First-principles data

According to r2SCAN on r2SCAN+rVV10 geometries, a Mo atom (in ClMoO2; bonded to 2 O and Cl, and to Ni of the surface) of reacted MoO2Cl2 (split into ClMoO2 (on Ni) and Cl (on Ni)) on clean Ni(111) (adsorbate coverage of 1.20 per nm²) (remark: other products may be lower) has a ground-state Bader charge of Mo of 1.88 e, a q_Bader(Mo) with the core hole (hole charge included) of 1.44 e, a local spin moment ms(Mo) in the ground state of 0.02 Bohr magnetons, a μ_spin(Mo) with the core hole of 0.83 Bohr magnetons and a Bader electron gain ΔN of the adsorbate in response to core ionization (overestimates the transferred charge) of 1.21.
According to r2SCAN ΔSCF, the carbon-zinc pair (C_O–Zn_In) in c-In2O3 (charge +3, on the In site with 6 O at 2.13 to 2.23 Å, atom: O with 1 C at 1.29 Å and 2 In at 2.28 to 2.35 Å, 1.3 Å from the defect) (remark: such values missed their lab check) has an O 1s core-level binding energy shift from the defect-free crystal of 3.40 eV, an initial-state O 1s binding-energy shift with respect to the pristine crystal of 2.79 eV and a core-hole screening component of the oxygen 1s XPS chemical shift vs. the defect-free crystal of 0.61 eV.
At the HSE06 hybrid DFT level, a threefold-coordinated Si atom with one dangling bond and three C neighbours, near the interface between Al2O3 and 4H-SiC(0001) (0.9 Å into the 4H-SiC from interface 1, the Si face, (0001), of 4H-SiC against Al2O3, total charge 0, reaction: Si-H → bare Si + H on a nearby anion) (remark: one path at one site in one model; this method missed its lab check) shows an activation energy of the forward reaction of 2.35 eV, an activation energy of the reverse reaction of 0.15 eV and a ΔE = E_final − E_initial of 2.20 eV.
At the ωB97M-V/SMD//B3LYP-D4 level, the reaction of the F⁻ anion with Ga(NH2)2(NH3)–NHGa(NH2)2(NH3) (model compound for GaN) that cleaves the Ga–N linkage in water (3 additional explicit water molecules, 1 M etchant, pathway in which the metal first binds the incoming group) (remark: this method missed its lab check; includes the metal's uptake of water; the metal may hold too few waters; forms with a further bridge, which can be much lower, were left out) shows a Gibbs free energy of the reactant complex relative to the separated reactants at 25 °C of -40.7 kJ mol⁻¹, a first transition-state free energy referenced to the reactants at infinite separation (gallium–fluorine bond formation, 25 °C) of 2.9 kJ mol⁻¹, a G_rel of the intermediate after coordination of a new non-water ligand to the metal and before bond cleavage (25 °C, reference: separated reactants) of -14.3 kJ mol⁻¹, a ΔG‡(TS2) with respect to the separated reactants for Ga–N bond scission at 25 °C of 10.6 kJ mol⁻¹ and a G(product complex) − G(separated reactants) at 25 °C of -17.0 kJ mol⁻¹.
At the HSE06 on r2SCAN geometries level, an O atom (bonded to 3 Ga and 1 Zn; 2.60 Å from the defect) at interstitial H (charge -1; as H on metal; nearest metals Ga at 1.6 Å, Zn at 1.8 Å, Ga at 2.8 Å, Ga at 2.9 Å and In at 3.1 Å) in a-In–Ga–Zn–O with cation ratio In:Ga:Zn = 1:4:1 (remark: such values missed their lab check; a learned potential made the glass; usually not the lowest form at this charge; includes a lasting rearrangement of the glass) shows a NQCC C_Q for ¹⁷O of -2.59 MHz.
According to TASK on r2SCAN+rVV10 geometries, a shorted FeCAP made of (001)-oriented Pca21 ZrO2 and Mo(110) electrodes (8 cation planes thick, bcc Mo strained to fit the film, abrupt single-domain model, polarization counted from cubic fluorite, with 1/2 O removed for each outermost cation at its top interface) (remark: not checked against measurements) has a ΔΦBn (mean of top and bottom interfaces, up minus down polarization) of -0.19 eV.
According to DFT (PBEsol), diffusion of the Ti vacancy along the Σ5 (001) twist grain boundary in rock-salt TiN (remark: not checked against measurements) has a migration energy barrier in the [310] direction of 1.74 eV, a migration energy barrier in the [-130] direction of 1.74 eV, a lowest activation energy for migration along the boundary minus that in the bulk of -2.27 eV and a migration barrier in the easiest direction minus the bulk's, plus the segregation energy of -3.17 eV.
According to CCSD(T)//ωB97X-D3(BJ), electron-impact dissociative attachment of CrOCl4 gas forming CrOCl3 and Cl⁻ (remark: not checked against measurements; some of this molecule's thresholds have a large triples correction) has a 0 K thermochemical threshold energy of -3.05 eV.
At the HSE06-D3//r2SCAN+rVV10 level, atomic N adsorbed on β-Si3N4(0001) with 6.0 Si-H and 6.0 NH per nm² (0.67 adsorbates per nm²) (remark: not checked against measurements; at best metastable, as a reacted form is lower in r2SCAN+rVV10; a bond of the surface opens) shows an adsorbate binding energy Eb (more negative = stronger binding) of -1.89 eV and an adsorption energy using one-half the total energy of free N2 as the zero of 3.02 eV.
According to r2SCAN meta-GGA, the recoil ejection of HfCl from the surface of amorphous HfO2 surface with 6.7 nm⁻² OH, modified by OH→Cl replacement at 5.0 nm⁻² (kick away from the surface along its normal, on HfCl as a whole, 3 Hf-O and 2 Hf-Cl anchoring bonds, Hf 2.36 Å below the topmost atom, 1.19 nm² cell, 0 K) (remark: a learned potential made the glass) has a ⟨d(Hf-O)⟩ to the surface before the kick of 2.01 Å, a ⟨d(Hf-Cl)⟩ to the surface before the kick of 2.75 Å, an initial Hf-Cl bond length within the group of 2.37 Å, an initial net Bader charge of the group of 1.88 e, a q(Hf) of the kicked atom (Bader partitioning, before recoil) of 2.53 e and a mean Bader charge on the bonded Cl neighbors before the kick of -0.67 e.
According to PBEsol on rescaled r2SCAN geometries, a free-standing [001] nanowire (d = 0.95 nm) of TiSi2 (Cmcm, No. 63) (modeled as a periodic Ti6Si12 cell of 18 atoms) (remark: not checked against measurements) has a formation energy per atom relative to the parent bulk crystal at 0 K of 0.907 eV atom⁻¹ and an effective surface energy γ_eff at 0 K (excess energy per nominal area) of 2.48 J/m2.
At the harmonic transition-state theory on r2SCAN+rVV10//rev-vdW-DF2 level, the reaction SiH3CH3* → SiH2CH3* + H* on Ni-terminated δ-Ni2Si(100) (axes b < a < c) precovered with 5.7 Cl per nm² (simulation cell of 1.05 nm² in the surface plane) (remark: the same calculation in rev-vdW-DF2 missed its lab check on clean surfaces' barriers; the layer rearranges into a higher form than its reference, and a lower one may exist; the saddle is mainly another motion than the bond's breaking) shows a log₁₀(k_−1/s⁻¹), reverse step, per site with θ = 1 for each reacting adsorbate, T = 300 °C of 8.4.
According to r2SCAN on HSE06 geometries, the carbon-tungsten pair (C_O–W_Hf) in ordered Hf0.5Zr0.5O2 (Pc, No. 7) (polar orthorhombic phase, Hf and Zr in alternate (001) planes, charge -1, spin 1/2, on the O site with 1 Hf and 2 Zr at a mean 2.11 Å, about C1 symmetry, nucleus: Zr with 6 O at 2.10 to 2.28 Å and 1 C at 2.15 Å, 3.53 Å from the atom with the most spin) has an integrated spin magnetization in the atom's Voronoi volume of -0.006 electrons.
According to r2SCAN on HSE06 geometries, the beryllium-hafnium pair (Be_Ga–Hf_Ga) in beta-Ga2O3 (charge +1, spin 1/2, on the Ga site with 4 O at a mean 1.84 Å and the Ga site with 6 O at a mean 2.00 Å, about C1 symmetry, nucleus: O with 1 Be at 1.61 Å and 2 Ga at 1.83 to 1.95 Å, 2.67 Å from the atom with the most spin) has an oxygen-17 quadrupole coupling constant (QCC) of 5.08 MHz and an integrated spin magnetization in the atom's Voronoi volume of 0.037 electrons.
At the r2SCAN+rVV10 on rev-vdW-DF2 geometries level, an ordered monolayer of the phosphonic acid C18H39O3P (R-PO(OH)2 → RPO3H* + H*, R = octadecyl, H* on a surface anion) on uncoated RuO2(110) substrate (2.55 molecules/nm², 1 per cell) (remark: not checked against measurements; r2SCAN+rVV10's magnetism here may be an artefact; without spin, though the layer may be magnetic) shows a monolayer formation energy per molecule from the uncoated substrate and the vapor (negative values favorable) of -5.24 eV.
At the harmonic transition-state theory on RPBE//rev-vdW-DF2 level, the reaction AlH3(N(CH3)3)* → AlH3* + N(CH3)3* on Al-terminated Al3Ti(110) precovered with 7.1 CH3 per nm² (simulation cell of 1.4 nm² in the surface plane) (remark: the layer has a lower arrangement that the search missed; the search may have missed a lower arrangement of the layer; the layer is metastable; may be too fast, as any rise to the separated fragments isn't counted) shows a log10 γ (reaction probability per gas-phase collision with the surface, no blocking by the layer, 300 °C) of -13.4.